Computed values

compound & symmetry & case & functional & density of electronic states g(E) within roughly 0.2 eV on either side of the Fermi level [states/eV per atom] & mean Fermi velocity ⟨vF⟩ [10⁵ m/s] & enthalpy relative to the P63/mmc phase [meV/atom] \\
\hline
gallium mononitride & P-6m2 & at 10 GPa & DFT-PBEsol & 0.249 & 4.947 & 620.6 \\